Calculated properties

compound & space group & theory & result \\
\hline
hexagonal TiNiB4 & P6/mmm & r²SCAN & ħω_p 2.23 eV; square root of the mean-square Fermi velocity 5.56 ×10⁵ m/s; interconnect figure of merit ρλ 55.9 ×10⁻¹⁶ Ω m²; lowest free-carrier plasma energy 2.14 eV; maximum plasma frequency 2.41 eV; best-axis ρλ 49.4 ×10⁻¹⁶ Ω m² \\
cubic ordered W0.25Mo0.75 & Pm-3n & r²SCAN & ħω_p 4.64 eV; square root of the mean-square Fermi velocity 5.40 ×10⁵ m/s; interconnect figure of merit ρλ 13.2 ×10⁻¹⁶ Ω m² \\
orthorhombic ScMgGaAl & Pmmm & r²SCAN & ħω_p 5.15 eV; square root of the mean-square Fermi velocity 8.14 ×10⁵ m/s; interconnect figure of merit ρλ 15.8 ×10⁻¹⁶ Ω m²; lowest free-carrier plasma energy 5.11 eV; maximum plasma frequency 5.20 eV; best-axis ρλ 15.2 ×10⁻¹⁶ Ω m² \\
Pt4Sn5 & P63/mmc & r²SCAN & ħω_p 6.07 eV; square root of the mean-square Fermi velocity 9.89 ×10⁵ m/s; interconnect figure of merit ρλ 13.4 ×10⁻¹⁶ Ω m²; lowest free-carrier plasma energy 4.17 eV; maximum plasma frequency 6.82 eV; best-axis ρλ 10.5 ×10⁻¹⁶ Ω m² \\
LaNiSb2 & P4/nmm & r²SCAN & ħω_p 3.67 eV; square root of the mean-square Fermi velocity 4.40 ×10⁵ m/s; interconnect figure of merit ρλ 18.2 ×10⁻¹⁶ Ω m²; lowest free-carrier plasma energy 1.66 eV; maximum plasma frequency 4.34 eV; best-axis ρλ 13.4 ×10⁻¹⁶ Ω m² \\
hexagonal NdIr3B2 & P6/mmm & r²SCAN & ħω_p 4.28 eV; square root of the mean-square Fermi velocity 5.21 ×10⁵ m/s; interconnect figure of merit ρλ 15.7 ×10⁻¹⁶ Ω m²; lowest free-carrier plasma energy 3.53 eV; maximum plasma frequency 5.47 eV; best-axis ρλ 9.38 ×10⁻¹⁶ Ω m² \\
monoclinic Ca3MgN2 & C2/m & r2SCAN+rVV10 & ħω_p 2.45 eV; square root of the mean-square Fermi velocity 4.46 ×10⁵ m/s; interconnect figure of merit ρλ 37.6 ×10⁻¹⁶ Ω m²; lowest free-carrier plasma energy 0.94 eV; maximum plasma frequency 3.40 eV; best-axis ρλ 19.7 ×10⁻¹⁶ Ω m² \\
orthorhombic Mg3Hf2Ni2 & Cmmm & r²SCAN & ħω_p 4.06 eV; square root of the mean-square Fermi velocity 5.44 ×10⁵ m/s; interconnect figure of merit ρλ 17.3 ×10⁻¹⁶ Ω m²; lowest free-carrier plasma energy 2.77 eV; maximum plasma frequency 4.63 eV; best-axis ρλ 13.5 ×10⁻¹⁶ Ω m² \\
Y2MgCu & Cmcm & r²SCAN & ħω_p 3.08 eV; square root of the mean-square Fermi velocity 3.37 ×10⁵ m/s; interconnect figure of merit ρλ 18.9 ×10⁻¹⁶ Ω m²; lowest free-carrier plasma energy 2.42 eV; maximum plasma frequency 3.75 eV; best-axis ρλ 13.3 ×10⁻¹⁶ Ω m² \\
Y2PdPt3Ga4 & P-4m2 & r²SCAN & ħω_p 4.22 eV; square root of the mean-square Fermi velocity 4.99 ×10⁵ m/s; interconnect figure of merit ρλ 15.0 ×10⁻¹⁶ Ω m²; lowest free-carrier plasma energy 2.51 eV; maximum plasma frequency 4.85 eV; best-axis ρλ 11.4 ×10⁻¹⁶ Ω m² \\
CaYPdGa & Amm2 & r²SCAN & ħω_p 3.56 eV; square root of the mean-square Fermi velocity 3.47 ×10⁵ m/s; interconnect figure of merit ρλ 14.8 ×10⁻¹⁶ Ω m²; lowest free-carrier plasma energy 3.17 eV; maximum plasma frequency 3.80 eV; best-axis ρλ 13.0 ×10⁻¹⁶ Ω m² \\
monoclinic Ca2Ru2As2N & C2/m & r²SCAN & ħω_p 2.91 eV; square root of the mean-square Fermi velocity 3.57 ×10⁵ m/s; interconnect figure of merit ρλ 22.6 ×10⁻¹⁶ Ω m²; lowest free-carrier plasma energy 1.48 eV; maximum plasma frequency 3.58 eV; best-axis ρλ 15.1 ×10⁻¹⁶ Ω m² \\